DFT results

Calculations on the etch step (*Ge)(*GeH)2Ge• + COF2(g) → (*Ge)(*GeH)2GeF + COF(g) (the dangling bond taking F from COF2) on Ge(110) with a monolayer of H (one on each outermost Ge atom) (simulation box with 1.36 nm² in-plane area) with transition-state theory on HSE06-D3(BJ)//r2SCAN+rVV10 (remark: this method missed its lab check on barriers; semilocal DFT tends to lower or remove radicals' barriers) yield a log₁₀ of the barrier-crossing rate (s⁻¹ per free site) from the gas phase at 25 °C and 1 Torr of -19.5, a log₁₀ of the barrier-crossing rate (s⁻¹ per free site) from the gas phase at 250 °C and 1 Torr of -9.8, a log₁₀ of the barrier-crossing rate (s⁻¹ per free site) from the gas phase at 600 °C and 1 Torr of -4.4, a log₁₀ of the surface reaction rate constant k (s⁻¹) from the adsorbed state at 25 °C of -11.5 and a log₁₀ of the surface reaction rate constant k (s⁻¹) from the adsorbed state at 250 °C of -1.1.